Calculated properties

Formula & Symmetry & System & Method & Density of states within about 0.4 eV of the Fermi level [states/eV per atom] \\
\hline
InPd$_{2}$Pt$_{3}$ & Fddd, no. 70 & at 10 GPa & v2-sregTM & 0.791 \\